PBEsol gives Si diffusion along the Σ13 (510)[001] symmetric tilt grain boundary in fcc Al (remark: the same calculation in r2SCAN missed its lab check; may depend on the cell's width) a [001] diffusion activation energy, migration plus any defect formation of 0.33 eV, a change in diffusion activation energy from bulk to boundary (direction of lowest activation energy) of -0.95 eV and an activation energy in the easiest direction minus the bulk value, plus the segregation energy of -1.29 eV.

r2SCAN predicts that Pd diffusion along the Σ11 (113)[1-10] symmetric tilt grain boundary in fcc Ir (remark: this method missed its lab check) has a [1-10] diffusion activation energy, migration plus any defect formation of 2.71 eV, a [33-2] diffusion activation energy, migration plus any defect formation of 3.76 eV, a change in diffusion activation energy from bulk to boundary (direction of lowest activation energy) of -1.46 eV and an activation energy in the easiest direction minus the bulk value, plus the segregation energy of -1.69 eV.

RPBE gives diffusion of Mg along the coincidence interface between Rh(111) and Ti-terminated TiN(111) (near-coincidence 16:13 cell, rotated through 13.9°, TiN layer under -0.4% and -0.4% in-plane strain) (remark: the same calculation in r2SCAN missed its lab check; an idealized interface; metastable, as the host can rebuild around the defect) a [-101] diffusion activation energy, migration plus any defect formation of 2.96 eV, a [1-21] diffusion activation energy, migration plus any defect formation of 2.96 eV, a change in diffusion activation energy from bulk to boundary (direction of lowest activation energy) of -0.35 eV and an activation energy in the easiest direction minus the bulk value, plus the segregation energy of -0.50 eV.

RPBE gives C diffusion along the Σ9 (111)/(-1-15)[1-10] asymmetric tilt grain boundary in fcc Cu (remark: the same calculation in r2SCAN missed its lab check; metastable, as the host can rebuild around the defect) a [1-10] diffusion activation energy, migration plus any defect formation of 0.38 eV, a [11-2] diffusion activation energy, migration plus any defect formation of 1.45 eV, a change in diffusion activation energy from bulk to boundary (direction of lowest activation energy) of -0.68 eV and an activation energy in the easiest direction minus the bulk value, plus the segregation energy of -1.16 eV.

r2SCAN predicts that intergranular diffusion of Ru along the Σ5 (310)[001] symmetrical tilt boundary in fcc Rh (remark: this method missed its lab check; may depend on the cell's width) has a [1-30] diffusion activation energy, migration plus any defect formation of 1.65 eV.

r2SCAN gives interphase-boundary diffusion of Ti along coincidence-matched Cu(111)/Ta-terminated WC-prototype TaN(0001) (near-coincidence 4:3 cell, rotated through 30°, TaN layer under -0.6% and -0.6% in-plane strain) (remark: this method missed its lab check; an idealized interface) a [-101] diffusion activation energy, migration plus any defect formation of 1.24 eV, a [1-21] diffusion activation energy, migration plus any defect formation of 1.24 eV, a change in diffusion activation energy from bulk to boundary (direction of lowest activation energy) of -0.63 eV and an activation energy in the easiest direction minus the bulk value, plus the segregation energy of -0.98 eV.